formula & symmetry & case & method & difference between the highest and lowest coefficients of linear thermal expansion along the lattice axes over 300–1200 K, from molecular dynamics with a universal machine-learning interatomic potential [×10⁻⁶ K⁻¹] \\
\hline
tetragonal Pd₂ScCa & P4/mmm, No. 123 & temperature: 1200 & PET-MAD & 3.7 \\